First-principles data

Formula  Space group  Method  Remark  Formation energy per atom [eV/atom]  measured
Mg2AsN3  Cmc21  PET-OMat-S (machine-learned potential)  -  -0.53  -
Ni2Ge  P4/nmm  PET-OMat-S (machine-learned potential)  -  -0.27  Ni2Ge (Pnma): formation enthalpy = -26.3 kcal/mol, or -0.38 eV/atom (298 K)
Ca2IrBiO6  R-3  HSE06  doubtful: the run may have ended in a false, metastable or unconverged electronic or spin state  -1.65  -
SnGeSe2  R-3m  r2SCAN  -  -0.26  -